Simulation summary

[PET-OMat-S (machine-learned potential)] Pb3Ge7 (I-4m2): volume = 28.9 Å³/atom
[MACE-MPA-0 (machine-learned potential)] Ag₂SnSe₃ (Cmc2₁): shear modulus (Hill average) = 9.49 GPa, Young's modulus (Hill average) = 26.31 GPa, Poisson's ratio (Hill average) = 0.386, longitudinal speed of sound in a polycrystal = 3.051 km/s, transverse speed of sound in a polycrystal = 1.314 km/s, elastic Debye temperature = 144.2 K
[PET-MAD-S 1.6 (machine-learned potential)] Sc₂Ru₄GaZn (P4/mmm): lowest optical phonon at the zone centre (negative if imaginary) = 58.79 cm⁻¹
[PET-OMat-S (machine-learned potential)] ScPdNiGa (P6₃mc): elastic constant C44 = 34.11 GPa, Poisson's ratio (Hill average) = 0.344, longitudinal speed of sound in a polycrystal = 4.854 km/s, transverse speed of sound in a polycrystal = 2.366 km/s, elastic Debye temperature = 314.0 K